First-principles data

With r²SCAN, we obtain for the 151Eu Mössbauer effect in YbEuH2Br2 (space group No. 99) a δ(Eu) relative to EuF3 of -12.2 mm/s, a Eu Mössbauer quadrupole coupling constant e²qQ of 6.97 mm/s, a europium electric field gradient (V_zz) of 5.55 ×10²¹ V/m² and an electric field gradient asymmetry η at the europium nucleus of 0.00.